Within PET-MAD scaled to r2SCAN+rVV10, in a cluster expansion on structures that the potential relaxed and DFT didn't, CsPd5TlTe2 (space group P4/mmm) (pair: Te Tl) (remark: from a poor fit) is found to have an antisite fraction at 1000 K (MLIP cluster expansion scaled to DFT) of 0.0 %.